DFT results

1. V4AlSe8 (F-43m, cubic): PBEsol+DMFT maximum PM-phase persistent d-shell moment 1.071 μB, largest unscreened (instantaneous) d-shell local moment 2.089 μB
2. NaPSe3(100) slab (P-1, triclinic), 17.6 Å thin film: PBEsol+D3(BJ) IP 5.5 eV
3. LuLaO2(11-20) slab (R-3m, rhombohedral), 10.1 Å thin film: r2SCAN+D4 vacuum work function 3.0 eV
4. Ca3SO5 (Imm2, orthorhombic): HISS K_0 78 GPa
5. CrOCl, N_O in a sheet, N doping level: 12.5%: LAK EA 6.4 eV
6. BaNiGa2(001) slab (Cmcm, orthorhombic), 3.5 Å thin film: r2SCAN+rVV10 vacuum work function 3.3 eV
7. MgNi3B (Pm-3m, cubic), Ni_Mg^{0}, supercell size: 35 atoms: HISS (remark: doubtful: the average over energy may be far from the value at the Fermi level itself, and can even change the other way) average DOS within approximately ±0.4 eV of the Fermi level 0.390 states/eV per atom
8. Y2CuSe (R-3m, rhombohedral), La_Y, 1 in every 14 substituted: r2SCAN meta-GGA average DOS within approximately ±0.4 eV of the Fermi level 0.709 states/eV per atom
9. Sr2Mg2ZnAu3Ga4 (Cm): r2SCAN meta-GGA formation energy per atom -0.6 eV per atom
10. BaLaSi2 (Cmcm): HSE06 hybrid DFT average DOS within approximately ±0.2 eV of the Fermi level 0.562 states/eV per atom
11. TiAlN(100) slab (I-4m2, tetragonal), 8.3 Å thin film: optB86b-vdW calculated electronic band gap 0.0 eV
12. ScVO4 (Cmcm, orthorhombic): DFT (PBEsol) median photon energy of the optical transitions 6.269 eV
13. Nb3Cr3C (Fd-3m), Sc substituting for Nb, 1 in 12: DFT (PBEsol) average DOS within approximately ±0.4 eV of the Fermi level 0.812 states/eV per atom
14. HfPd14Ag (P4/mmm, tetragonal), Vac_Pd^{0} (site 1 of 5), supercell size: 32 atoms: HSE06 hybrid DFT average DOS within approximately ±0.4 eV of the Fermi level 0.724 states/eV per atom
15. YZr4N4 (I4/m, tetragonal): r2SCAN meta-GGA average DOS within approximately ±0.4 eV of the Fermi level 0.332 states/eV per atom
16. BaAgI3(001) slab (C2/m, monoclinic), 20.3 Å thin film: r2SCAN meta-GGA IP 5.5 eV
17. NiC2N2S2 (C2/m): PBEsol+SOC net magnetic moment μ 0.3 μ_B/atom
18. Pb2SnS3(001) slab (Immm, orthorhombic), 12.4 Å thin film: r2SCAN meta-GGA EA 3.0 eV
19. HfTaWSn (Pm): r2SCAN meta-GGA (remark: doubtful: it includes the strain energy of another functional's geometry) alloy formation enthalpy from the P21/m parent compounds HfW2Sn and HfTa2Sn -40.05 meV atom⁻¹
20. Zr2PdAl (P4/mmm, tetragonal): DFT (PBEsol) (remark: doubtful) mean Fermi velocity ⟨v_F⟩ 3.386 10⁵ m/s
21. Sc2Ni6Si, (100) film, about 8 Å thick (on the ordered crystal's own axes), with Co for the outermost Ni: GAM net magnetic moment μ 0.4 μ_B/atom
22. Ti3Cu4Si2(10-10) slab (P-62m, hexagonal), 5.2 Å thin film: AM05 vacuum work function 3.4 eV
23. Sr3Ga3Ge2TaO14 (P321, trigonal): r2SCAN meta-GGA cell parameter a 8.396 angstrom, c lattice constant 5.117 angstrom
24. LuBiO3 (Pnma, orthorhombic): DFT (PBEsol) directional harmonic mean hole mass ⟨1/m_h*⟩⁻¹ 1.526 m₀, modulus of rigidity (Hill average) 62.84 GPa, Hill-averaged Young's modulus 163.7 GPa, VRH Poisson's ratio 0.302, polycrystalline P-wave velocity 4.685 km/s